First-principles data

* H2O adsorption on fluorinated rutile-phase TiO2(110) (5.2 F_t and 5.2 F_br per nm²), coverage 0.87 per nm², intact: r2SCAN+rVV10 (remark: not checked against measurements; depends on the slab's thickness; the surface is metastable, as it has a lower form) adsorption energy (negative if bound) -0.57 eV
* gallium(III) arsenide, complex formed by a Ga-site vacancy and H at an interstitial site, charge 0, spin 1, about Cs symmetry, nucleus: Ga with 4 As at 2.45 to 2.47 Å, 2.45 Å from the atom with the most spin, mean of 2 alike: DD-PBE0 on HSE06 geometries (remark: the ground state is unsure; rough, as it's sensitive to the k-mesh; the isotropic part lacks core polarization) isotropic ⁶⁹Ga hyperfine coupling a -13.5 MHz, axial ⁶⁹Ga hyperfine coupling b (A∥ = a + 2b) 3.19 MHz
* CoSi2(111) surface reaction SiCl2N(C(CH3)(NCH(CH3)2))(CH(CH3)2) → iPr-amd + SiCl2 (Si termination, all species adsorbed), iPr-amd: N,N'-diisopropylacetamidinate: r2SCAN+rVV10//rev-vdW-DF2 (remark: the same calculation in rev-vdW-DF2 missed its lab check) activation barrier from the adsorbed reactant 0.94 eV
* reaction Ru(tmm)(CO)3* + O* → Ru(CH2C(CH)CH2)(CO)3* + OH* on Ru(10-15), tmm: trimethylenemethane: RPBE//rev-vdW-DF2 (remark: this method puts whole depositions too far uphill) reaction energy (each species adsorbed separately) -0.36 eV
* gas-phase electron-impact dissociative ionization e + Ru(CO)4(PH3) → Ru(CO)4⁺ + PH3 + 2e: ωB97M-V//ωB97X-D3(BJ) (remark: not checked against measurements; far from the other functionals) thermochemical threshold energy at 0 K 8.34 eV
* F on O's site in a stack of amorphous HfO2 between TiN(001) electrodes with 5.2 more O per nm², 1.9 Å from the electrode's outer plane at interface 1, at a site bonded to 1 Hf + 1 Ti, 8.6×10¹³ per cm²: GGA-PBEsol (remark: one site in one model) number of Bader electrons that the electrode gains from the defect 0.25, Bader charge of the F atom -0.72 e
* indium(III) arsenide, Co-on-In substitution: DD-RSH-CAM (remark: this charge state isn't settled) distance from the Co atom to its nearest neighbour, As (charge -1) 2.51 Å, displacement of the Co atom from the lattice site (charge -1) 0.05 Å
* gas-phase reaction Ir(EtCp)(C2H4)2 → Ir(EtCp)(C2H4) + C2H4: a collision-limit estimate on r2SCAN-D4//PBE0-D3(BJ) (remark: not checked against measurements) log10 of an upper bound on the high-pressure rate constant in s⁻¹ (200 °C) -3.7, log10 of an upper bound on the high-pressure rate constant in s⁻¹ (300 °C) 0.2, log10 of an upper bound on the high-pressure rate constant in s⁻¹ (400 °C) 2.9
* gas-phase dissociative ionization e⁻ + CMe2 → CMe⁺ + CH3 + 2 e⁻: B2GP-PLYP-D3(BJ)//ωB97X-D3(BJ) (remark: not checked against measurements; a ground state's spin is unsure) thermochemical threshold energy at 0 K 11.93 eV
* bare, unpassivated (-111) surface of the monoclinic polymorph of ZrO2, Hf atom (in C6H18HfN3; bonded to 3 N, and to 3 O of the surface) of the adsorbed product of the step Hf(NMe2)4 → Hf(NMe2)3* + NMe2*, coverage 0.75 per nm²: r2SCAN+rVV10 (remark: the product may have lower forms) shortest bond length Hf-N 2.03 Å, longest bond length Hf-N 2.21 Å, shortest bond length Hf-O (to the surface) 1.98 Å, longest bond length Hf-O (to the surface) 2.32 Å, height above the adsorbate-free surface's top heavy atom 1.1 Å
* gas-phase reaction WCl5 + H2O → WCl4(OH) + HCl: r2SCAN-D4//PBE0-D3(BJ) (remark: not checked against measurements; spin-orbit coupling is treated only roughly) reaction enthalpy at 298 K -11.6 kJ/mol
* the reaction MoCp(CO)2(NO)* → Mo(cyclo[CCHCHCHCH])(CO)2(NO)* + H* on Mo(110) precovered with 11.4 H per nm², 1.75 nm² cell: rev-vdW-DF2 (remark: this method missed its lab check on clean surfaces' barriers; the barrier may be too high, as the path starts above the reactants' lowest state) energy of the transition state relative to the gas-phase reactant -3.48 eV, energy of the transition state less that on the clean surface, both relative to the gas 0.66 eV
* dried amorphous SiO2 surface with strained, exposed Si and a free OH density of 1.4 nm⁻², C atom (bonded to 3 H and C; one of 3 alike) of intact adsorbed (2,4-dimethylpentadienyl)(ethylcyclopentadienyl)ruthenium, coverage 0.69 per nm²: r2SCAN ΔSCF on r2SCAN+rVV10 geometries (remark: not checked against measurements; one small patch, and a learned potential made the glass; the surface is metastable, as it has a lower form) core-level C 1s binding-energy shift (relative to C bonded to 3 H and C in gaseous Ru(EtCp)(dmpd), 1.51 Å from its heavy neighbour) 1.04 eV, initial-state part of the C 1s shift (relative to C bonded to 3 H and C in gaseous Ru(EtCp)(dmpd), 1.51 Å from its heavy neighbour) 1.82 eV, final-state (screening) part of the C 1s shift (relative to C bonded to 3 H and C in gaseous Ru(EtCp)(dmpd), 1.51 Å from its heavy neighbour) -0.78 eV
* cobalt aluminide (Pm-3m), unsupported 1.2-nm-thick nanosheet with (110) faces, made, 6 atomic layers, 300 K, current along [1-10]: r2SCAN on rescaled PBEsol geometries (remark: not checked against measurements) ballistic conductance per width (Fermi level shifted by -0.2 eV) 7.56 G₀/nm, ballistic conductance per width (Fermi level shifted by -0.1 eV) 7.61 G₀/nm, ballistic conductance per width (Fermi level shifted by +0.1 eV) 5.73 G₀/nm, ballistic conductance per width (Fermi level shifted by +0.2 eV) 6.51 G₀/nm
* aqueous cleavage of the Si-N bond of Si(OH)3-NHSiH3 (a cluster model of silicon nitride) by water (helped by acetic acid), 3 further explicit waters, etchant at 1 mol/L, associative path: PBE0-D3(BJ)/SMD//B3LYP-D4 (remark: this method missed its lab check; the change with temperature is unreliable; ωB97M-V's Si-N barriers are far below those from measured etch rates) log10 of the Eyring rate per bond in s⁻¹ (80 °C, 1 mol/L of etchant) 4.3
* gas-phase electron-impact dissociative ionization SnOI2 + e⁻ → I⁺ + SnOI + 2e⁻: CCSD(T)//ωB97X-D3(BJ) (remark: not checked against measurements) thermochemical threshold energy at 0 K 12.17 eV
* asymmetric 26.5° grain boundary (7 -12 4)/(-13 -6 2) (Σ19) in fcc Ir: r2SCAN meta-GGA excess volume per area 0.40 Å, shortest Ir-Ir distance 2.41 Å
* one Bi atom on free-standing monolayer 1H-MoTe2 with one Mo vacancy, where it lands: r2SCAN+rVV10 (remark: this method missed its lab check) distance from the sheet's mid-plane 2.99 Å
* Hf0.5Zr0.5O2 with the monoclinic P21/c structure and 9.38% cationic substitution by Ge, stress-free, one quasi-random Zr15Hf14Ge3O64 cell: HSE06 hybrid DFT (remark: not checked against measurements) shortest edge of the pseudocubic cell 5.105 Å, middle edge of the pseudocubic cell 5.115 Å, longest edge of the pseudocubic cell 5.356 Å
* a 3-atom Ag cluster on bare GaN(10-10), unreacted with the surface: r2SCAN+rVV10 (remark: this method missed its lab check) energy of the heaped or upright form less the flat-lying form 0.83 eV
* O-vacancy defect in a-InGaZnO4 cooled at 270 K ps⁻¹, mean over samples: HISS (remark: a learned potential made the glass; not checked against measurements) transition level below conduction band (+2/0, between each charge's most stable site) 0.17 eV
* lanthanum disilicide (I41/amd): GGA-PBEsol (remark: not checked against measurements) Schottky defect formation energy per formula unit (defects far apart) 2.97 eV, antisite pair formation energy (defects far apart) 7.06 eV, La Frenkel pair formation energy (defects far apart) 8.43 eV, Si Frenkel pair formation energy (defects far apart) 3.32 eV
* layered hexagonal (held flat) AlN with Sc on 37.5% of the cation sites, stress-free, one quasi-random Al30Sc18N48 cell: DFT-LDA lattice constant a 3.426 Å, lattice constant c 4.238 Å
* gaseous SnH3(CF3), name: trihydrido(trifluoromethyl)tin: CCSD(T)//ωB97X-D3(BJ) (remark: not checked against measurements) vertical ionization energy 11.40 eV, adiabatic ionization energy 10.04 eV, adiabatic electron affinity 0.22 eV, anion vertical detachment energy 1.86 eV